{"compound": "α-cristobalite SiO2(101) with 4.9 single Si-OH groups per nm²", "system": "reaction O-Hf(C5H5)(NMe2)2* + H → O-Hf(C5H5)(NMe2)* + HNMe2 (ligand's removal by a hydrogen atom; following O-H* + HfCp(NMe2)3 → O-Hf(C5H5)(NMe2)2* + HNMe2; the grafted Hf is bonded to one O of the surface), surface supercell of 1.63 nm²", "method": "HSE06-D3(BJ)//r2SCAN+rVV10", "remark": "not checked against measurements", "ETS − E(separated reactants) [eV]": -0.25}